* freestanding (101)-oriented HfO₂ thin film 8 cation layers thick, cut from the ferroelectric orthorhombic Pca2_1 phase, polar axis c, with 2 × (F⁻ added on the positive face and O replaced by F on the negative face) per 36 Å² cell: r2SCAN+rVV10 (remark: not checked against measurements; it may have no barrier to the lower form; only metastable) mean bond length of O bound to 3 cations (at the polarization's negative face) 2.11 Å, mean Bader charge of O bound to 3 cations (at the polarization's negative face) -1.31 e